According to PET-OMat-S (machine-learned potential), the (010) facet of TiSi in Cmmm, orthorhombic (12.4 Å thick) has a specific surface energy of 1.03 J/m². According to WC, AuRh2La2 in Cmmm, orthorhombic has an electronic density of states near the Fermi level (within about 0.2 eV) of 0.642 states/eV per atom. According to HISS, CaSr3Ba2 in Amm2, orthorhombic has a bulk modulus of 10 GPa. At the PBEsol level, a neutral La-on-Mg antisite in Mg2LaCo9 in C2/m (36-atom cell) shows a mean radial shift ⟨Δr⟩ of the defect's first neighbours (negative if inward) of 0.075 Å and a maximum host-atom displacement of 0.095 Å. At the r2SCAN-L level, GaPtCa in P-6m2, hexagonal shows an electronic density of states near the Fermi level (within about 0.4 eV) of 0.550 states/eV per atom. At the HSE06 level, the (001) surface of ZrPtSi2 in Cmcm (3.9 Å film) shows a computed electronic band gap of 0.00 eV. According to PBEsol, the (110) facet of AlCr5 in P4/mmm, tetragonal (8.1 Å thick) (remark: doubtful) has an E_vac − EF of 4.90 eV. According to r2SCAN+D3(BJ), neutral antisite tellurium on the gallium sublattice (Te(Ga)) (site 4 of 4) in Ga4TeS3 in P3m1, trigonal (32-atom supercell, elemental reference states) has a formation energy of 3.77 eV. According to PBEsol, Cu2HfSc3 in P4mm, tetragonal (remark: without LO-TO splitting) has a highest optical phonon frequency at Γ of 204 cm^-1. At the PBEsol level, Pd6Zn2B in Fm-3m shows a Poisson's ratio (Hill) of 0.368, a speed of sound (longitudinal, polycrystalline) of 4.896 km s⁻¹, a transverse elastic wave velocity in the polycrystal of 2.240 km s⁻¹ and a ΘD (elastic) of 313.7 K. At the WC level, gold on the zinc site (Au(Zn)) in ZnMg5O6 in P4/mmm, tetragonal (1 of 4 replaced) (remark: doubtful: the result may owe much to the strain of another method's geometry) shows a computed largest Eg near the Fermi energy of 0.639 eV. At the PBEsol level, titanium on the scandium site (Ti(Sc)) (site 1 of 3) in Rh4ZrSc5 in P4/mmm, tetragonal (1 of 20 replaced) shows an electronic density of states near the Fermi level (within about 0.4 eV) of 0.721 states/eV per atom. According to HSE06, the (010) facet of ZnSc6Se5 in C2/m, monoclinic (11.4 Å thick) has an E_vac − EF of 2.81 eV. According to r2SCAN+rVV10, neutral antisite zinc on the antimony sublattice (Zn(Sb)) in Zn2TlCsSb2 in P-3m1, trigonal (24-atom supercell, elemental reference states) has a formation energy of 2.09 eV. According to PBEsol, the neutral gallium vacancy (V(Ga)) in GaRbP in C2/m, monoclinic (36 atoms/cell) (remark: doubtful) has a total spin magnetic moment of the cell of 0.500 μB and a highest spin moment of any atom of 0.108 μB. According to PBEsol, tin on the gallium site (Sn(Ga)) (site 2 of 3) in AlGa2Ag3Se6 in I-4, tetragonal (1 of 4 replaced) has a computed HOMO-LUMO gap of 0.000 eV. According to PBEsol, the (001) facet of CrNaF6 in Fm-3m, cubic (8.1 Å thick) has a specific surface energy of 0.08 J/m². According to PBEsol, a (11-20) slab of SrGeF (thickness: approx. 8 Å, indexing: ordered cell, substitution: Sn for outermost Ge) has an average nearest-neighbor distance of 2.477 Å, a thickness d from the bottommost to the topmost atom of 7.098 Å and a distance from a substituted site to the nearest host atom in the film of 2.695 Å. According to r2SCAN, CuNiIrBa in R3m, rhombohedral (remark: doubtful: it includes the strain energy of another functional's geometry) has an enthalpy of formation of -0.13 eV atom⁻¹. At the PBEsol level, the (11-20) facet of Sn2SrTe3 in P-3m1, trigonal (6.8 Å thick) shows an electron affinity of 3.72 eV. According to r2SCAN, a neutral chromium self-interstitial (Cr(i)) in Au3Cr in I4/mmm, tetragonal (32-atom host supercell, Cr-rich regime) (remark: doubtful) has a formation energy of 3.58 eV. According to r2SCAN, the (110) surface of Ti2InAl in P4/mmm (4.1 Å film) has a specific surface energy of 1.60 J/m². At the r2SCAN level, a (0001) slab of SnCu3 (around 8 angstroms thick, outermost tin swapped out for antimony) shows a computed electronic band gap of 0.00 eV. At the GAM level, AmCl3 in P63/m shows a highest spin moment of any atom of 6.185 μB. According to HSE06, vanadium on the zirconium site in monoclinic ZrO2 in P2_1/c, monoclinic (1 of 8 replaced) has an a of 5.119 Å, a b lattice parameter of 5.117 Å, a unit-cell parameter c of 5.344 Å, a ⟨dNN⟩ (dopant site, 7-fold coordination) of 2.123 Å and a volume change per atom of -1.457 %. According to r2SCAN, Cd2HgTe3 in Cmc21 has a GH of 13.60 GPa, an E_VRH of 36.65 GPa, a mixing enthalpy with respect to P63mc CdTe and P63mc HgTe of 3.852 meV per atom, a Poisson's ratio (Hill) of 0.348, a speed of sound (longitudinal, polycrystalline) of 3.038 km s⁻¹ and a transverse elastic wave velocity in the polycrystal of 1.466 km s⁻¹. According to LDA, Ga2AgPd8 in C2/m, monoclinic (remark: doubtful: it includes the strain energy of another functional's geometry) has an enthalpy of formation of -0.33 eV atom⁻¹. According to HSE06, a neutral Lu vacancy in LuIr3B2 in P6/mmm (36-atom cell, from the pure elements) (remark: doubtful: it includes the strain energy of another functional's geometry) has a formation energy of 4.27 eV. At the PBEsol level, NaLuPo2 in R-3m shows an elastic constant C13 of 17.95 GPa, an elastic constant C33 of 40.88 GPa, an elastic constant C44 of 18.24 GPa, a Poisson's ratio (Hill) of 0.245, a speed of sound (longitudinal, polycrystalline) of 2.599 km s⁻¹ and a transverse elastic wave velocity in the polycrystal of 1.511 km s⁻¹. At the PBEsol level, ScTiHf2Pd12 in I4/mmm shows a computed electronic band gap of 0.00 eV. At the MACE-MPA-0 (machine-learned potential) level, SrNiRuGe2 in F222 shows a V/N of 19.0 Å³ per atom. According to PBEsol, the (110) facet of RhAgCs2F6 in Fm-3m, cubic (9.3 Å thick) has a computed electronic band gap of 0.56 eV.